First-principles data

Calculations on V substituting for Ge in Hf5Ge3 (P63/mcm) (1 in 12) with BEEF-vdW yield a DOS within ~0.4 eV of EF of 0.596 states/eV per atom.

Calculations on the (11-20) facet of ordered Cd0.5Hg0.5O (#166) (7.0 Å slab) with HSE06 yield an electron affinity (EA) of 3.94 eV.